{"compound": "fergusonite yttrium niobate", "space_group": "C2/c, no. 15", "system": "H incorporated on the O sublattice (4-fold site), 1/16 substitution", "method": "r²SCAN", "substitution energy [eV]": 5.54}
{"compound": "rhombohedral Sb₃Se₄", "space_group": "R-3m, no. 166", "system": "Br incorporated on the Se sublattice (3-fold site), 1/16 substitution", "method": "r²SCAN", "remark": "doubtful: it includes the strain energy of another functional's geometry", "substitution energy [eV]": 0.01}
{"compound": "trigonal In₃AlAs₂Sb₂", "space_group": "P3m1, no. 156", "system": "Te incorporated on the Sb sublattice (site 2 of 2), 1/8 substitution", "method": "AM05", "remark": "doubtful: it includes the strain energy of another functional's geometry", "substitution energy [eV]": -0.02}
{"compound": "tetragonal RbCuC₂", "space_group": "P4₂/mmc, no. 131", "system": "B incorporated on the C sublattice, 1/16 substitution", "method": "SevenNet-l3i5 (machine-learned potential)", "substitution energy [eV]": 1.65}